DFT results

SG4 run on tetragonal Nb2MoRu4Ag (P4/mmm), Pd_Ag, 1/4 substitution finished: DOS within ~0.4 eV of EF = 0.939 states/eV per atom
r2SCAN run on tetragonal Ti3Ir2Pd (P4/mmm), neutral Pd_Ir, 24-atom simulation cell finished: DOS within ~0.4 eV of EF = 0.990 states/eV per atom
PBEsol run on Mn3CuAl4 (P4/mmm), neutral Mn-on-Cu antisite, 32-atom cell (remark: doubtful) finished: DOS within ~0.4 eV of EF = 0.564 states/eV per atom, spin polarization around the Fermi energy = -29.31 %, net spin magnetic moment per cell = 25.83 μ_B, maximum atom-resolved spin moment = 2.373 μ_B
r2SCAN run on Hf2TiC3 (P-3m1), neutral Hf-on-Ti antisite, 48-atom cell finished: DOS within ~0.4 eV of EF = 0.137 states/eV per atom